Relaxed structures from a DFT study of randomly placed Ni atoms on Cu sites in Cu (Fm-3m); 5.8 per 100 lattice sites

They can include metastable forms, forms that only their symmetry keeps from distorting, and reference structures, such as a clean host or a free molecule. Many lattices were held, and may come from another functional. Learned potentials proposed many of the starting structures, and made any amorphous part.

A periodic cell (196 Cu and 12 Ni atoms), relaxed in PBEsol with the lattice free:
208
Lattice="3.5504 -8.8921 8.8923 3.5458 -7.1115 -10.6668 12.4264 5.338 0.0025" pbc="T T T"
Cu 5.328 -7.111 -8.883
Cu 7.104 -5.325 -8.874
Cu 10.643 -5.331 -8.883
Cu 15.973 -3.55 -8.885
Cu 8.865 -3.544 -8.872
Cu 12.418 -3.542 -8.889
Cu 14.189 -1.77 -8.89
Cu 5.324 -8.892 -7.109
Cu 8.881 -8.897 -7.097
Cu 3.551 -7.107 -7.109
Cu 7.109 -7.117 -7.099
Cu 10.637 -7.111 -7.099
Cu 5.338 -5.325 -7.107
Cu 8.865 -5.332 -7.1
Cu 12.417 -5.327 -7.106
Cu 15.972 -5.329 -7.104
Ni 7.115 -3.531 -7.119
Cu 10.637 -3.541 -7.107
Cu 14.199 -3.547 -7.101
Cu 12.42 -1.771 -7.106
Cu 14.196 0.005 -7.111
Cu 5.323 -10.66 -5.32
Cu 8.879 -10.671 -5.334
Cu 7.101 -8.886 -5.323
Cu 10.647 -8.899 -5.336
Cu 5.326 -7.118 -5.325
Ni 8.873 -7.117 -5.332
Cu 12.42 -7.113 -5.331
Cu 15.968 -7.116 -5.325
Cu 3.547 -5.331 -5.329
Cu 7.109 -5.33 -5.34
Cu 10.635 -5.339 -5.332
Cu 14.196 -5.331 -5.327
Cu 5.342 -3.555 -5.346
Cu 12.417 -3.551 -5.329
Cu 8.863 -3.542 -5.348
Cu 15.981 -3.549 -5.319
Cu 7.105 -1.78 -5.343
Cu 10.632 -1.771 -5.339
Cu 14.198 -1.764 -5.322
Cu 12.424 0.005 -5.327
Cu 14.196 1.774 -5.328
Cu 7.096 -10.663 -3.55
Cu 10.656 -10.668 -3.556
Ni 5.326 -8.888 -3.554
Cu 8.876 -8.889 -3.56
Cu 12.419 -8.902 -3.56
Cu 3.549 -7.108 -3.557
Cu 7.101 -7.119 -3.563
Cu 10.642 -7.119 -3.559
Cu 14.195 -7.115 -3.553
Cu 5.328 -5.332 -3.558
Cu 8.871 -5.342 -3.566
Cu 12.42 -5.335 -3.555
Cu 15.978 -5.325 -3.55
Cu 3.547 -3.564 -3.56
Cu 10.642 -3.549 -3.558
Cu 5.333 -1.782 -3.551
Cu 12.428 -1.761 -3.555
Cu 10.643 0.006 -3.552
Ni 14.201 0.006 -3.56
Cu 12.429 1.774 -3.554
Cu 8.876 -12.442 -3.549
Cu 14.191 -10.663 -3.545
Cu 15.967 -8.898 -3.541
Cu 17.744 -7.112 -3.545
Cu 14.195 -3.55 -3.55
Cu 7.102 -3.548 -3.55
Cu 8.863 -1.773 -3.547
Cu 7.098 -0.005 -3.55
Cu 8.88 -14.221 -1.768
Cu 7.099 -12.447 -1.77
Cu 10.653 -12.435 -1.761
Cu 14.199 -12.433 -1.767
Cu 5.32 -10.663 -1.783
Cu 8.888 -10.669 -1.765
Cu 12.413 -10.668 -1.76
Ni 15.965 -10.664 -1.767
Cu 7.094 -8.893 -1.781
Cu 10.651 -8.903 -1.763
Cu 14.198 -8.894 -1.763
Cu 17.738 -8.896 -1.77
Cu 5.325 -7.117 -1.789
Cu 8.875 -7.118 -1.775
Cu 12.428 -7.122 -1.77
Cu 15.962 -7.113 -1.769
Cu 3.539 -5.331 -1.782
Cu 7.1 -5.337 -1.78
Cu 10.645 -5.335 -1.779
Cu 14.196 -5.341 -1.771
Cu 1.776 -3.571 -1.78
Cu 5.333 -3.552 -1.779
Cu 12.423 -3.551 -1.78
Cu 8.866 -3.549 -1.78
Cu 15.979 -3.549 -1.786
Cu 3.55 -1.78 -1.778
Ni 7.098 -1.778 -1.776
Cu 10.648 -1.771 -1.778
Cu 14.201 -1.755 -1.779
Cu 5.333 -0.006 -1.776
Cu 8.862 -0.003 -1.774
Cu 12.439 0.008 -1.776
Cu 10.645 1.781 -1.772
Cu 12.426 3.558 -1.772
Cu 7.102 -14.222 0.005
Cu 8.895 -12.436 0.016
Cu 7.097 -10.67 0.003
Ni 10.665 -10.679 0.031
Cu 14.193 -10.667 0.01
Cu 5.317 -8.891 0
Cu 8.886 -8.905 0.004
Cu 12.42 -8.9 0.014
Cu 15.961 -8.89 0
Cu 3.542 -7.103 -0.003
Cu 7.101 -7.115 0.002
Cu 10.65 -7.113 0.001
Ni 14.194 -7.12 0.001
Cu 17.745 -7.11 0.001
Cu 5.326 -5.336 -0.004
Cu 8.874 -5.334 -0.001
Cu 12.431 -5.341 -0.003
Cu 15.962 -5.34 -0.001
Cu 3.546 -3.565 0
Cu 7.1 -3.55 -0.006
Cu 10.651 -3.551 -0.001
Cu 14.2 -3.549 -0.008
Cu 1.778 -1.781 0
Cu 5.332 -1.782 -0.004
Cu 8.864 -1.778 -0.005
Cu 12.433 -1.763 -0.002
Cu 0.004 0.001 0.003
Cu 3.556 0.002 0.006
Cu 7.096 -0.009 0
Cu 10.647 0.003 0
Ni 14.203 0.007 0.006
Cu 5.328 1.786 0.005
Cu 8.87 1.781 0.004
Cu 12.433 1.776 0.004
Cu 10.643 3.567 0.006
Cu 7.099 -12.449 1.779
Cu 5.32 -10.675 1.779
Cu 8.887 -10.676 1.775
Ni 12.403 -10.675 1.771
Cu 7.101 -8.894 1.777
Cu 10.656 -8.899 1.775
Cu 14.186 -8.892 1.776
Cu 5.325 -7.112 1.779
Cu 8.877 -7.112 1.78
Cu 12.429 -7.11 1.771
Cu 15.961 -7.115 1.772
Cu 3.545 -5.333 1.774
Cu 7.101 -5.323 1.787
Cu 10.649 -5.331 1.777
Cu 14.197 -5.339 1.769
Cu 1.777 -3.563 1.775
Cu 5.334 -3.557 1.789
Cu 8.868 -3.555 1.784
Cu 12.425 -3.552 1.776
Cu 15.971 -3.554 1.777
Cu 3.556 -1.782 1.781
Cu 7.099 -1.789 1.793
Cu 10.646 -1.777 1.777
Cu 14.201 -1.766 1.772
Cu 5.328 -0.002 1.784
Cu 8.87 -0.001 1.785
Cu 12.432 0.004 1.775
Cu 10.648 1.783 1.781
Cu 12.419 -8.898 3.548
Cu 7.104 -10.673 3.557
Cu 5.323 -8.893 3.557
Cu 8.878 -8.893 3.555
Cu 3.552 -7.11 3.557
Cu 7.102 -7.114 3.558
Cu 10.65 -7.111 3.557
Cu 14.194 -7.111 3.56
Cu 5.335 -5.325 3.558
Cu 8.869 -5.32 3.563
Cu 12.423 -5.33 3.558
Cu 15.973 -5.335 3.559
Cu 3.55 -3.559 3.562
Ni 7.112 -3.555 3.57
Cu 10.644 -3.554 3.563
Cu 14.2 -3.553 3.555
Cu 8.866 -1.79 3.565
Cu 12.424 -1.777 3.558
Cu 10.648 0 3.558
Cu 14.2 0.005 3.565
Cu 5.326 -10.674 5.337
Cu 7.103 -8.892 5.337
Cu 5.33 -7.111 5.337
Cu 8.876 -7.112 5.336
Cu 12.419 -7.108 5.339
Cu 3.551 -5.335 5.34
Cu 7.11 -5.32 5.33
Cu 10.639 -5.32 5.338
Cu 14.199 -5.333 5.34
Ni 8.864 -3.554 5.325
Cu 12.423 -3.554 5.338
Cu 15.975 -3.555 5.343
Cu 10.638 -1.79 5.336
Cu 14.2 -1.778 5.341
Cu 5.33 -8.892 7.117
Cu 3.553 -7.114 7.119
Cu 7.107 -7.109 7.117
Cu 10.647 -7.108 7.118
Cu 8.875 -5.321 7.109
Cu 12.42 -5.322 7.126
Cu 14.192 -3.555 7.126

A periodic cell (196 Cu and 12 Ni atoms), relaxed in PBEsol with the lattice free:
208
Lattice="3.5435 -7.1151 -10.6697 -10.6653 3.5485 -7.1186 7.1117 10.6723 -3.548" pbc="T T T"
Cu -1.798 3.547 -19.558
Cu -0.013 5.329 -19.564
Cu -5.354 -1.78 -17.805
Cu -3.581 -0.007 -17.797
Cu -1.798 1.782 -17.779
Ni -3.553 3.546 -17.778
Cu -0.018 3.549 -17.774
Cu -1.796 5.313 -17.78
Cu 1.765 5.328 -17.777
Cu -0.014 7.111 -17.774
Cu -5.349 -3.565 -16.013
Cu -7.121 -1.787 -16.014
Cu -3.574 -1.789 -16.012
Cu -5.346 -0.005 -16.014
Cu -1.795 -0.009 -16.011
Cu 1.766 -0.003 -15.999
Cu -3.565 1.783 -16.02
Cu -0.022 1.781 -16.005
Cu 3.558 1.772 -15.99
Ni -1.803 3.549 -16.02
Cu 5.334 3.541 -15.989
Cu 1.77 3.55 -16
Cu -3.558 5.313 -16.016
Cu -0.023 5.317 -16.006
Cu 3.549 5.331 -15.997
Cu -1.781 7.112 -16.006
Cu 1.757 7.113 -16.002
Ni -0.009 8.887 -16.001
Cu -1.773 10.657 -16
Cu -1.779 -5.334 -14.223
Cu -3.57 -3.563 -14.228
Ni -0.005 -3.562 -14.225
Cu -5.354 -1.787 -14.226
Cu -1.782 -1.794 -14.23
Cu 1.767 -1.786 -14.224
Cu -7.12 -0.012 -14.227
Cu -3.566 -0.009 -14.235
Cu -0.011 -0.004 -14.229
Cu 3.561 0.005 -14.222
Cu -5.344 1.773 -14.233
Cu -1.793 1.781 -14.241
Cu 1.769 1.774 -14.226
Ni 5.343 1.772 -14.23
Cu -3.563 3.548 -14.239
Cu 3.561 3.539 -14.222
Cu 7.1 3.544 -14.227
Cu -0.019 3.551 -14.237
Cu -1.79 5.318 -14.239
Cu 1.771 5.327 -14.226
Cu 5.332 5.334 -14.222
Cu -3.564 7.103 -14.23
Cu -0.009 7.112 -14.234
Cu 3.551 7.112 -14.225
Cu -1.776 8.885 -14.232
Cu 1.762 8.889 -14.23
Cu -0.008 -5.331 -12.455
Cu -1.778 -3.56 -12.457
Cu 1.77 -3.563 -12.456
Cu -3.566 -1.785 -12.454
Cu -0.005 -1.789 -12.459
Cu -5.353 -0.012 -12.453
Cu -1.788 -0.004 -12.456
Cu -7.124 1.778 -12.45
Cu -3.57 1.77 -12.451
Cu -0.009 1.773 -12.453
Cu -5.34 3.548 -12.45
Cu 5.332 3.541 -12.455
Cu -1.788 3.55 -12.45
Cu 1.772 3.551 -12.451
Cu -0.009 5.33 -12.451
Cu -1.784 7.105 -12.452
Cu 3.557 -1.777 -12.445
Cu 7.091 -1.772 -12.435
Cu 1.78 -0.004 -12.447
Cu 5.329 0.008 -12.441
Cu 3.561 1.768 -12.448
Cu 7.098 1.765 -12.441
Cu 8.879 3.554 -12.443
Cu -3.565 5.33 -12.449
Cu 3.553 5.332 -12.448
Cu 7.112 5.333 -12.446
Cu -5.351 7.11 -12.444
Cu 1.772 7.11 -12.448
Cu 5.331 7.115 -12.443
Cu -3.559 8.887 -12.449
Cu -0.004 8.887 -12.445
Cu -1.773 10.672 -12.448
Cu 1.779 -5.336 -10.685
Cu -0.002 -3.557 -10.672
Cu 3.554 -3.561 -10.69
Cu -1.782 -1.78 -10.674
Cu 1.78 -1.773 -10.676
Cu 5.324 -1.767 -10.682
Cu -7.118 -0.007 -10.674
Cu -3.565 -0.005 -10.673
Cu -0.004 -0.005 -10.675
Ni 3.547 -0.003 -10.678
Cu -8.886 1.777 -10.671
Cu -5.349 1.772 -10.665
Cu -1.784 1.773 -10.671
Cu 1.783 1.766 -10.675
Cu 5.329 1.759 -10.668
Cu -7.123 3.544 -10.668
Cu -3.562 3.549 -10.669
Cu -0.001 3.549 -10.67
Cu 3.555 3.551 -10.67
Cu 7.102 3.554 -10.666
Cu -5.34 5.328 -10.668
Cu -1.78 5.329 -10.668
Cu 1.776 5.33 -10.669
Cu 5.33 5.331 -10.669
Cu 8.888 5.336 -10.655
Cu -3.56 7.108 -10.668
Cu -0.002 7.109 -10.667
Cu 3.553 7.113 -10.665
Cu 7.109 7.116 -10.659
Cu -5.346 8.887 -10.676
Cu -1.779 8.887 -10.668
Cu 1.774 8.891 -10.663
Cu -3.56 10.664 -10.669
Cu -0.002 10.675 -10.672
Cu -1.773 12.443 -10.676
Cu 1.776 -3.555 -8.894
Cu -3.564 -1.779 -8.896
Cu -0.001 -1.777 -8.891
Cu 3.549 -1.773 -8.904
Cu -5.347 0.002 -8.894
Cu -1.778 -0.003 -8.889
Cu 1.784 -0.001 -8.901
Cu 5.32 -0.003 -8.908
Ni -7.117 1.773 -8.898
Cu -3.559 1.772 -8.891
Cu 0.001 1.773 -8.89
Cu 3.551 1.768 -8.898
Cu -8.891 3.547 -8.895
Cu -5.349 3.544 -8.893
Cu 1.779 3.55 -8.887
Cu -1.779 3.55 -8.888
Cu 5.327 3.552 -8.889
Cu -7.122 5.337 -8.895
Cu -3.559 5.327 -8.888
Cu 0.003 5.33 -8.885
Cu 3.553 5.335 -8.885
Cu 7.101 5.336 -8.883
Cu -5.338 7.11 -8.889
Cu -1.778 7.109 -8.886
Cu 1.779 7.111 -8.883
Cu 5.33 7.115 -8.882
Cu -3.559 8.888 -8.889
Cu 0.003 8.891 -8.883
Cu 3.554 8.89 -8.88
Cu -1.779 10.666 -8.886
Cu 1.779 10.67 -8.881
Cu -0.001 12.446 -8.882
Cu -1.779 -1.778 -7.11
Cu 1.776 -1.77 -7.103
Cu -3.558 0 -7.11
Cu 0.01 -0.001 -7.102
Cu 3.543 -0.001 -7.102
Cu -5.342 1.774 -7.119
Cu -1.777 1.774 -7.107
Cu 1.778 1.768 -7.099
Cu 5.323 1.775 -7.11
Cu -7.114 3.543 -7.123
Cu -3.557 3.55 -7.111
Cu 0.002 3.552 -7.104
Cu 3.55 3.559 -7.101
Cu -5.338 5.327 -7.115
Cu -1.776 5.33 -7.107
Cu 1.786 5.334 -7.095
Cu 5.317 5.335 -7.097
Cu -3.558 7.108 -7.109
Cu 0.005 7.111 -7.103
Cu 3.552 7.114 -7.086
Cu 7.105 7.114 -7.103
Cu -1.775 8.889 -7.104
Cu 1.788 8.89 -7.096
Cu 5.323 8.893 -7.094
Cu 0.007 10.668 -7.102
Cu 3.557 10.661 -7.091
Cu 0.007 -1.77 -5.324
Cu -1.778 -0.001 -5.327
Ni 1.776 0.001 -5.321
Cu -3.552 1.78 -5.321
Cu 0.01 1.772 -5.327
Cu 3.541 1.769 -5.322
Cu -5.327 3.55 -5.328
Cu -1.777 3.551 -5.32
Cu 1.784 3.562 -5.326
Cu -3.555 5.322 -5.327
Cu 0.005 5.332 -5.324
Ni 3.55 5.33 -5.323
Cu 1.794 7.114 -5.318
Cu 5.312 7.115 -5.326
Ni 3.546 8.895 -5.315
Cu 7.106 8.89 -5.328
Cu 5.335 10.671 -5.328
Cu 3.549 7.118 -3.561
Cu 5.326 8.892 -3.559
Cu 0.005 0.01 -3.548
Cu -1.772 1.783 -3.543
Cu 1.771 1.781 -3.544
Cu 0.011 3.553 -3.538
Cu 3.542 3.566 -3.544
Cu 1.786 5.328 -3.547
Ni 0.012 1.788 -1.782
Ni 1.768 3.552 -1.778
Cu -0.001 0.008 -0.014

A periodic cell (196 Cu and 12 Ni atoms), relaxed in PBEsol with the lattice free:
208
Lattice="0.0035 7.1031 10.6578 -0.0006 -10.6561 7.1061 14.2252 0.0028 0.0028" pbc="T T T"
Cu 3.556 0.002 0.002
Cu 10.671 -0.001 0.012
Cu 3.551 -1.778 1.779
Cu 7.113 -1.776 1.779
Ni 10.675 -1.773 1.78
Cu 14.224 -1.775 1.781
Cu 1.775 -0.002 1.779
Cu 5.335 0.005 1.778
Cu 8.901 -0.005 1.778
Cu 12.441 -0.004 1.783
Cu 10.671 -3.545 3.548
Cu 8.9 -1.774 3.548
Cu 10.675 -0.003 3.548
Cu 8.893 1.787 3.542
Cu 1.777 -5.327 3.558
Cu 5.332 -5.328 3.562
Cu 8.893 -5.326 3.558
Cu 12.446 -5.324 3.555
Cu 3.554 -3.554 3.56
Cu 7.112 -3.555 3.561
Cu 0.001 -3.544 3.564
Cu 1.769 -1.779 3.564
Cu 5.333 -1.777 3.557
Cu 12.45 -1.775 3.559
Cu 0 -0.01 3.562
Cu 3.552 0.002 3.555
Cu 7.114 0.003 3.552
Cu 1.767 1.786 3.553
Cu 5.333 1.78 3.55
Cu 12.459 1.787 3.553
Cu 1.782 -7.102 5.342
Cu 8.887 -7.1 5.341
Cu 12.448 -7.1 5.337
Cu 0 -5.327 5.333
Cu 7.113 -5.336 5.347
Cu 10.675 -5.324 5.338
Cu 5.325 -3.554 5.345
Cu 1.778 -3.545 5.344
Cu 8.893 -3.55 5.338
Cu 12.456 -3.542 5.336
Ni 0.002 -1.779 5.336
Cu 3.554 -1.782 5.339
Cu 7.116 -1.775 5.332
Cu 10.671 -1.775 5.334
Cu 1.769 -0.008 5.33
Cu 5.333 0.001 5.334
Cu 8.896 0.003 5.328
Cu 12.458 -0.008 5.335
Cu 0 1.784 5.322
Cu 3.55 1.777 5.329
Cu 7.118 1.776 5.33
Cu 10.676 1.773 5.327
Cu 8.896 3.549 5.332
Cu 5.337 3.552 5.328
Cu 5.332 -7.1 5.352
Cu 3.55 -5.326 5.354
Cu 7.112 -10.651 7.111
Cu 1.779 -8.873 7.109
Cu 5.334 -8.859 7.11
Cu 8.888 -8.864 7.117
Cu 12.45 -8.876 7.115
Cu 0.002 -7.095 7.115
Ni 3.545 -7.106 7.11
Ni 7.127 -7.1 7.121
Cu 10.669 -7.1 7.12
Cu 1.78 -5.328 7.117
Cu 5.326 -5.336 7.11
Cu 8.887 -5.339 7.117
Cu 12.46 -5.327 7.122
Cu 0.002 -3.555 7.108
Cu 7.113 -3.552 7.11
Cu 10.671 -3.552 7.114
Ni 3.55 -3.549 7.108
Cu 1.776 -1.778 7.106
Cu 5.326 -1.782 7.107
Cu 8.896 -1.765 7.118
Cu 12.456 -1.776 7.105
Cu 0.007 -0.009 7.106
Cu 3.546 0 7.11
Cu 7.123 -0.002 7.115
Cu 10.668 0 7.113
Cu 1.773 1.77 7.11
Cu 5.336 1.774 7.107
Cu 8.899 1.766 7.117
Cu 12.451 1.776 7.108
Cu 3.552 3.553 7.104
Cu 7.119 3.55 7.108
Cu 10.676 3.552 7.107
Cu 14.225 3.562 7.115
Cu -0.001 -8.879 8.891
Cu 3.55 -8.871 8.877
Cu 7.12 -8.865 8.876
Cu 10.665 -8.866 8.885
Cu 1.771 -7.097 8.882
Cu 5.33 -7.102 8.866
Ni 8.882 -7.103 8.873
Cu 12.466 -7.094 8.893
Ni 0.006 -5.339 8.891
Cu 3.554 -5.329 8.866
Cu 7.118 -5.341 8.874
Cu 10.662 -5.338 8.884
Cu 1.774 -3.564 8.873
Cu 5.326 -3.551 8.871
Cu 8.892 -3.553 8.883
Cu 12.46 -3.561 8.886
Cu 0.008 -1.773 8.88
Cu 3.543 -1.779 8.871
Cu 7.124 -1.767 8.881
Cu 10.671 -1.766 8.888
Ni 1.776 -0.004 8.875
Cu 5.333 -0.002 8.878
Ni 8.909 0.001 8.894
Cu 12.445 0 8.889
Cu 0.007 1.765 8.878
Cu 3.545 1.769 8.878
Cu 7.128 1.765 8.883
Cu 10.67 1.767 8.891
Cu 5.338 3.546 8.88
Cu 1.769 3.56 8.88
Cu 8.9 3.554 8.884
Cu 12.456 3.559 8.884
Cu 3.559 5.328 8.882
Cu 7.12 5.329 8.885
Cu 10.673 5.332 8.883
Ni 14.225 5.331 8.885
Ni 0.003 -7.093 10.646
Cu 7.118 -7.103 10.649
Cu 1.766 -5.334 10.65
Cu 8.891 -5.338 10.649
Cu 0.002 -3.557 10.647
Cu 1.778 -1.771 10.647
Cu 8.901 -1.762 10.65
Cu 0.009 -0.002 10.647
Cu 3.548 -0.003 10.645
Cu 7.121 0 10.648
Ni 10.663 0.001 10.646
Cu 1.777 1.767 10.646
Cu 3.555 -7.1 10.654
Cu 10.665 -7.103 10.65
Cu 5.333 -5.329 10.654
Cu 12.465 -5.334 10.651
Cu 3.553 -3.556 10.652
Cu 7.114 -3.552 10.651
Cu 10.672 -3.556 10.654
Cu 5.333 -1.776 10.653
Cu 12.442 -1.767 10.655
Cu 5.336 1.773 10.654
Cu 8.904 1.763 10.652
Cu 12.441 1.769 10.656
Cu 3.556 3.549 10.654
Cu 7.12 3.549 10.658
Cu 10.674 3.562 10.665
Cu 14.223 3.559 10.652
Cu 1.771 5.326 10.651
Cu 5.338 5.327 10.659
Cu 8.904 5.331 10.668
Cu 12.451 5.331 10.661
Cu 0.003 7.098 10.655
Cu 1.766 -7.102 12.427
Cu 12.458 -7.101 12.425
Cu 0.001 -5.334 12.427
Cu 3.552 -5.327 12.434
Cu 7.116 -5.327 12.435
Cu 10.676 -5.328 12.432
Cu 1.777 -3.552 12.431
Cu 5.336 -3.55 12.433
Cu 8.894 -3.55 12.428
Cu 12.45 -3.551 12.431
Cu 0.001 -1.778 12.431
Cu 3.556 -1.775 12.433
Cu 7.116 -1.771 12.432
Cu 10.672 -1.765 12.423
Cu 1.779 0 12.434
Cu 5.335 0.001 12.431
Cu 8.902 0.002 12.428
Cu 12.444 0.002 12.425
Cu 3.556 1.775 12.434
Cu 7.12 1.775 12.435
Cu 10.673 1.768 12.425
Cu 14.224 1.782 12.434
Cu 1.778 3.549 12.432
Cu 5.337 3.549 12.435
Cu 8.904 3.558 12.435
Cu 12.443 3.561 12.435
Cu 1.77 -5.326 14.218
Cu 5.337 -5.326 14.213
Cu 8.896 -5.325 14.212
Cu 12.456 -5.325 14.219
Cu 14.226 -3.557 14.219
Cu 3.557 -3.548 14.216
Cu 7.116 -3.544 14.214
Cu 10.673 -3.547 14.209
Cu 1.779 -1.775 14.213
Cu 5.337 -1.77 14.216
Cu 8.895 -1.771 14.212
Cu 12.449 -1.773 14.212
Cu 0.003 0.001 14.212
Cu 3.559 0.003 14.218
Cu 7.115 0.003 14.214
Cu 10.673 0.003 14.215
Cu 1.771 -3.559 15.989
Cu 12.457 -3.557 15.992
Cu 5.338 -3.547 15.992
Cu 8.896 -3.545 15.993
Cu 0.002 -1.774 15.991
Cu 3.556 -1.768 16
Cu 7.117 -1.761 16.003
Cu 10.676 -1.774 15.995
